DFT results

r2SCAN+rVV10 gives a substrate-free film of 6 cation layers cut parallel to (0001) from a wurtzite-type ZnO crystal (P63mc) (2×2 cell, adsorbates: OH⁻ (positive face) and H⁺ (negative face), coverage 2 per 36 Å² on each face) (remark: not checked against measurements; sensitive to the arrangement of H; the k-mesh can miss a band edge) a depth of the bulk conduction band minimum below the vacuum level of the positive polar face of 3.14 eV and a bulk-based EA of the negatively polarized surface of 3.66 eV.
LAK on r2SCAN geometries gives an O atom (bonded to 1 In and 3 Zn; 2.92 Å from the defect) at an O vacancy holding one H (charge +1; as H on metal; the missing O was bonded to 4 Zn; nearest metals Zn at 1.9 Å, Zn at 2.0 Å, Zn at 2.1 Å, Zn at 2.1 Å and Zn at 3.5 Å) in amorphous In-Zn-O with In:Zn = 1:5 (remark: such values missed their lab check; a learned potential made the glass) a NQCC C_Q for ¹⁷O of 2.76 MHz.